* Nb2Ni3Cu [P6_3/mmc]: DFT-r2SCAN absorption cross section per particle volume (C_abs/V) for a small sphere immersed in water, 400 to 700 nm 12 μm²/μm³, absorption cross section per particle volume (C_abs/V) for a small sphere immersed in water, 700 to 1350 nm 2.9 μm²/μm³
* BaSr2Zn2Ga2 [R-3m]: r²SCAN+rVV10 absorption cross section per particle volume (C_abs/V) for a small sphere immersed in water, 400 to 700 nm 38 μm²/μm³, absorption cross section per particle volume (C_abs/V) for a small sphere immersed in water, 700 to 1350 nm 6.1 μm²/μm³
* Ca3Zn4Si4 [Immm]: DFT-r2SCAN absorption cross section per particle volume (C_abs/V) for a small sphere immersed in water, 400 to 700 nm 9.7 μm²/μm³, absorption cross section per particle volume (C_abs/V) for a small sphere immersed in water, 700 to 1350 nm 8.2 μm²/μm³
* ScHfInGa [P4mm]: DFT-r2SCAN absorption cross section per particle volume (C_abs/V) for a small sphere immersed in water, 400 to 700 nm 14 μm²/μm³, absorption cross section per particle volume (C_abs/V) for a small sphere immersed in water, 700 to 1350 nm 6.5 μm²/μm³
* ZnGa6Al [C2/m]: DFT-r2SCAN absorption cross section per particle volume (C_abs/V) for a small sphere immersed in water, 400 to 700 nm 3.9 μm²/μm³, absorption cross section per particle volume (C_abs/V) for a small sphere immersed in water, 700 to 1350 nm 1.1 μm²/μm³
* NiPd4Zn5 [P4/mmm]: DFT-r2SCAN absorption cross section per particle volume (C_abs/V) for a small sphere immersed in water, 400 to 700 nm 26 μm²/μm³, absorption cross section per particle volume (C_abs/V) for a small sphere immersed in water, 700 to 1350 nm 5.0 μm²/μm³
* Y2Al [P6_3/mmc]: DFT-r2SCAN absorption cross section per particle volume (C_abs/V) for a small sphere immersed in water, 400 to 700 nm 18 μm²/μm³, absorption cross section per particle volume (C_abs/V) for a small sphere immersed in water, 700 to 1350 nm 5.6 μm²/μm³
* ZrAu8 [I4/mmm]: DFT-r2SCAN absorption cross section per particle volume (C_abs/V) for a small sphere immersed in water, 400 to 700 nm 16 μm²/μm³, absorption cross section per particle volume (C_abs/V) for a small sphere immersed in water, 700 to 1350 nm 4.7 μm²/μm³
* Mg4Ga5Sn [P4/mmm]: DFT-r2SCAN absorption cross section per particle volume (C_abs/V) for a small sphere immersed in water, 400 to 700 nm 5.7 μm²/μm³, absorption cross section per particle volume (C_abs/V) for a small sphere immersed in water, 700 to 1350 nm 1.1 μm²/μm³
* Sc4Bi2O [I4/mmm]: DFT-r2SCAN absorption cross section per particle volume (C_abs/V) for a small sphere immersed in water, 400 to 700 nm 13 μm²/μm³, absorption cross section per particle volume (C_abs/V) for a small sphere immersed in water, 700 to 1350 nm 9.3 μm²/μm³
* CaCo2B2N [I4/mmm]: DFT-r2SCAN absorption cross section per particle volume (C_abs/V) for a small sphere immersed in water, 400 to 700 nm 19 μm²/μm³, absorption cross section per particle volume (C_abs/V) for a small sphere immersed in water, 700 to 1350 nm 5.5 μm²/μm³
* FeAl2 [Fd-3m]: DFT-r2SCAN absorption cross section per particle volume (C_abs/V) for a small sphere immersed in water, 400 to 700 nm 11 μm²/μm³, absorption cross section per particle volume (C_abs/V) for a small sphere immersed in water, 700 to 1350 nm 3.9 μm²/μm³